Computed values

| crystal | system | theory | remark | Ti–F bond length [Å] | d(Ti–N_surf) [Å] | height relative to the topmost heavy atom of the surface before adsorption [Å] |
|---|---|---|---|---|---|---|
| (111) surface of TiN with a full NH overlayer where the next nitrogen layer would lie | Ti atom (in F3Ti; bonded to 3 F, and to N of the surface) of the adsorbed product of the step N-H* + TiF4 → N-TiF3* + HF, adsorbed at an areal density of 1.08/nm² | r2SCAN+rVV10 | an idealized termination; the product may have lower forms | 1.80 | 1.81 | 1.9 |